Computed values

Calculations on CuCrV4O12 [C2] with r²SCAN+U yield a calculated band gap of 0.6 eV.